Within r²SCAN, K₃Na₆As₂P [Immm] (-3% biaxial strain parallel to (010)) (remark: without LO-TO splitting) is found to have a highest phonon wavenumber at q = 0 (without LO–TO splitting) of 213 cm^-1.

TaNbPt₄Al₆ [I4/mmm] was studied in HISS, where its cell volume per atom equals 15 Å3/atom.

MnAl5 [P-62m] (+1% biaxial strain in the (0001) plane) was studied in vdW-DF3-opt1, where its cell volume per atom equals 14 Å3/atom.

Within HSE06+D3(BJ), FeTaTe3 [P21/m] is found to have a net magnetization of 0.6 μB per atom.

Within Tersoff (force field), wurtzite ZnO [P63mc] (-1.5% biaxial strain in the (10-10) plane) is found to have an energy difference ΔE with respect to the unstrained lattice of 2.906 meV atom⁻¹ and an average in-plane normal stress (+ tensile, − compressive) of -2.422 GPa.

Within B3PW91, Ga₂AlP₂As [I-4m2] (1 GPa) is found to have a calculated smallest direct gap of 2.666 eV.

NaTl₂AlF₆ [Fm-3m] was studied in mTASK, where its calculated smallest direct gap equals 7.143 eV.

Within SevenNet-l3i5 (machine-learned potential), LiGaSeS [I2₁2₁2₁] is found to have a cell volume per atom of 22 Å3/atom.

Within r²SCAN, Ti2MoCu [P4/mmm] (on the lattice of Ti2MoAl) is found to have a density of states within about 0.2 eV of the Fermi energy of 0.945 states/eV per atom, an average band velocity magnitude at E_F of 3.310 10⁵ m/s, a directionally averaged bare plasma frequency of 4.471 eV, a Drude plasma frequency for light polarized in the basal plane of 4.498 eV, a c-axis Drude plasma frequency of 4.418 eV and an orientation-averaged ρλ product of 9.287 10⁻¹⁶ Ω m².

Na₂Li₄AsSb [Pmm2] was studied in PBEsol, where its calculated VBM–CBM gap equals 0.6 eV.

Hg₇Cu [Fmmm] was studied in r²SCAN+D3(BJ)-ATM, where its formation enthalpy equals 0.1 eV/atom.

Within HSE06, W₂Mo₄C₅Si [P3m1] is found to have a density of states within about 0.4 eV of the Fermi energy of 0.247 states/eV per atom.

Within MACE-MPA-0+D3(BJ) (machine-learned potential), cesium lead bromide (CsPbBr₃) [R-3c] ((0001) biaxial strain, ε_∥ = +3%, ε_⊥ = 0) (remark: without LO-TO splitting) is found to have a highest phonon wavenumber at q = 0 (without LO–TO splitting) of 142 cm^-1.

Within GW (G0W0@PBE), K₂PdSe₂ [Immm] is found to have a calculated VBM–CBM gap of 2.0 eV.

Within r²SCAN, HfTa₂CN₂ [I4mm] is found to have a cell volume per atom of 11 Å3/atom.

Hf₃NbC₂N₂ [Pmm2] was studied in BEEF-vdW, where its density of states within about 0.2 eV of the Fermi energy equals 0.255 states/eV per atom.